According to rVV10, C2H4O2SSe in Pc has an electron effective mass of 0.99 m_e.

At the DFT (PBEsol) level, monoclinic Sc₂GeSe₄ in C2/m (remark: doubtful) shows an electron effective mass of 0.34 m_e.

According to DFT-LDA, orthorhombic Cu₂TiSe₂Te in Imm2 (-3% biaxial strain in the (001) plane) (remark: doubtful: the gap is so narrow that the bands may be inverted) has an electron effective mass of 0.91 m_e.

According to SOGGA, tetragonal Li₂RaGeSe₄ in I-42m has an electron effective mass of 0.38 m_e.

At the r2SCAN meta-GGA level, orthorhombic Na₂Rb₂TeSe in Imma shows an electron effective mass of 0.29 m_e.

According to HSE06+D3, orthorhombic BPH₅Br in Cmc2₁ has an electron effective mass of 1.44 m_e.

According to BLYP, monoclinic Sr₂Ca₂Mg₂P₂BiSb in Cm has an electron effective mass of 0.30 m_e.

At the GLLB-SC level, β-cristobalite silica in I-42d (+2.4% biaxial strain in the (100) plane) shows an electron effective mass of 0.61 m_e. Experiment gives SiO2 (amorphous) an electron mass of 0.5 m_e (film, tunnelling effective mass, thermally grown thin oxide, Fowler-Nordheim tunnelling).